Simulation summary

Y3Sc (Pmmn) / DFT-r2SCAN / energy of formation 0.02 eV/atom
PtIn6Ga2O8 (Fm-3m) / DFT-r2SCAN / energy of formation -1.67 eV/atom
CaGe2As2 (P42mc) / DFT-r2SCAN / energy of formation -0.47 eV/atom
MgCu3Si2 (Immm) / DFT-r2SCAN / energy of formation -0.06 eV/atom